DFT results

FePdP (P4/nmm), Sb substituting for P, 1 in 8 by HSE -> spin polarization around the Fermi energy 7.83 %, net magnetic moment of the simulation cell (spin only) 16.36 Bohr magnetons, largest on-site spin moment 2.697 Bohr magnetons
Cs2ReFBr5 (100) surface (I4mm, tetragonal), 7.5 Å thick film by r²SCAN+D3(BJ) (remark: not the ground state) -> largest on-site spin moment 1.621 Bohr magnetons
IrPt11Pd8Si10 (C2, monoclinic) by r²SCAN -> N(E) within ~0.4 eV of E_F 0.359 states/eV per atom
La3CuGeS7 (P6_3, hexagonal), Bi-on-S substitution (site 2 of 3), 1 of 14 replaced by DFT-LDA (remark: doubtful: it includes the strain energy of another functional's geometry) -> substitutional energy 4.3 eV
wurtzite GaN (P63mc), Ti substituting for Ga, 1 in 24 by r²SCAN+D3(BJ)-ATM (remark: doubtful: the run may have ended in a false, metastable or unconverged electronic or spin state) -> substitutional energy -0.4 eV
FrZnBi (11-20) surface (P-6m2, hexagonal), 9.4 Å thick film by GGA-PBEsol -> surface formation energy 0.3 J m⁻²
ScHf2Zn9 (100) surface (C2/m, monoclinic), 4.2 Å thick film by r²SCAN -> vacuum work function 4.2 eV
Zr2AlN (11-20) surface (R-3m, rhombohedral), 4.8 Å thick film by optPBE-vdW -> calculated energy band gap 0.0 eV
Hf3Sb (P1, triclinic), Sn-on-Sb substitution, 1 of 8 replaced by HSEsol -> N(E) within ~0.4 eV of E_F 0.478 states/eV per atom
TaW4S8Se2 (Cm, monoclinic), atomically thin sheet, 2 ML by HSE06+D3(BJ) -> vacuum work function 5.8 eV
zinc telluride (ZnTe) (P6_422, hexagonal), Be-on-Zn substitution, 1 of 12 replaced by r²SCAN -> substitutional energy 0.5 eV
Ti4IrCo (101) surface (P4/mmm, tetragonal), 11.5 Å thick film by BLYP -> calculated energy band gap 0.0 eV
LaAg2Al2 (Cmme, orthorhombic), Pt-on-Ag substitution (4-fold site), 1 of 12 replaced by r²SCAN -> substitutional energy -1.8 eV
In5N2PAs2 (R3m), (11-20) surface, 7.9 Å film by r²SCAN -> mean nearest-neighbour distance 2.348 angstrom, vertical distance between the film's topmost and bottommost nuclei 7.298 angstrom, minimum interatomic distance 2.079 angstrom
4H-germanium (P6_3/mmc, hexagonal), substitutional Cr atom (site 2 of 2), 1 of 32 replaced by r²SCAN -> lattice parameter a 4.006 angstrom, c-axis lattice parameter 13.16 angstrom, doped-site bond distance d_avg, averaged over the 4 nearest neighbours 2.453 angstrom, relative change in mean atomic volume 0.328 %
KSrBr3 (110) surface (Cmcm, orthorhombic), 12.6 Å thick film by MS-B86bl (remark: doubtful: it includes the strain energy of another functional's geometry) -> surface formation energy 0.2 J m⁻²
IrBiSb (P21/c) by HSE (remark: doubtful: the gap is so narrow that the bands may be inverted) -> direction-averaged hole mass m_h (harmonic mean) 0.206 m₀
VMo3, slab cut parallel to the (010) plane, ~9 Å thick ({110} of the parent cubic lattice), outermost V replaced by Ta by HSE -> N(E) within ~0.2 eV of E_F 0.539 states/eV per atom
NiAl7 (Fm-3m) by r²SCAN+SOC -> N(E) within ~0.4 eV of E_F 0.409 states/eV per atom
In5As3S3 (Pm, monoclinic), Sn-on-In substitution (next to 4 As), 1 of 15 replaced by GGA-PBEsol (remark: doubtful) -> substitutional energy 0.8 eV
neptunium(III) chloride (NpCl3) (P6_3/m, hexagonal), (0001) face, 6.3 Å thick film by HSE -> electron affinity χ 2.6 eV
Ca4Ru2CoIrSn8 (Cm, monoclinic) by HSE -> calculated energy band gap 0.0 eV
InPO4 (I-4), neutral P-on-In antisite, 30-atom cell by GGA-PBEsol -> calculated largest spacing between adjacent energy levels near the Fermi level 2.950 eV, calculated occupied-unoccupied gap 2.950 eV [observed: undoped InPO4 (orthorhombic, Cmcm): band gap = 4.5 eV]
ordered Zr0.5Ti0.5Ag4 (C2/m, monoclinic) by r²SCAN+D3(BJ) -> N(E) within ~0.4 eV of E_F 0.467 states/eV per atom, ΔH_mix relative to ZrAg4 (Immm) and TiAg4 (Immm) 1.774 meV per atom
Y2NbIr3 (P63/mmc), Hf substituting for Nb, 1 in 6 by HSEsol -> N(E) within ~0.4 eV of E_F 0.498 states/eV per atom
Pb2Sn2S3Te (P-1, triclinic), neutral Sn vacancy defect, relative to the pure elements, supercell of 32 atoms by DFT-LDA (remark: doubtful: it includes the strain energy of another functional's geometry) -> formation enthalpy 1.1 eV
Ce3Pt4Ge2Si2 (Immm, orthorhombic) by GGA-PBEsol -> V/N 19 Å³/atom
Hf2ZrCo3 (110) surface (P4/mmm, tetragonal), 4.4 Å thick film by HSE -> calculated energy band gap 0.0 eV
Cu5AlP (P4/mmm), Te substituting for P, 1 in 4 by HSE -> N(E) within ~0.4 eV of E_F 0.223 states/eV per atom
Sr2CdSb2 (Cmc21), (100) surface, 9.5 Å film by HISS -> calculated direct gap E_g,dir 1.180 eV
K2PtSe2 (C2/m, monoclinic) by HSE -> V/N 27 Å³/atom
TiPd2Sn (100) surface (I4/mmm, tetragonal), 6.4 Å thick film by r²SCAN+D3(BJ)-ATM -> N(E) within ~0.2 eV of E_F 0.997 states/eV per atom